Calculated properties

An O atom (bonded to 1 In, 1 Ga and 2 Zn; 3.33 Å from the defect) at an O vacancy (charge 0; the missing O was bonded to 1 In, 1 Ga and 1 Zn; nearest metals In at 2.3 Å, Zn at 2.3 Å, Ga at 2.6 Å, Ga at 2.6 Å and Zn at 3.2 Å) in a-In–Ga–Zn–O with cation ratio In:Ga:Zn = 1:4:1 was studied in HSE06 on r2SCAN geometries (remark: such values missed their lab check; a learned potential made the glass; it may ionize in a larger cell; includes a lasting rearrangement of the glass), where its C_Q(¹⁷O) equals 2.48 MHz.